Calculated properties

Zr2AuAg intermetallic (I4/mmm) by r2SCAN -> average volume per atom 19.5 Å^3/atom
zinc lead tin telluride (ZnPb2Sn2Te5) (Imm2) by HSE06 -> average volume per atom 31.9 Å^3/atom
LaPt2ZnAg intermetallic (F222) by optPBE-vdW -> average volume per atom 20.8 Å^3/atom
strontium indium tin hydride (SrInSnH) (P3m1) by PBEsol -> average volume per atom 23.7 Å^3/atom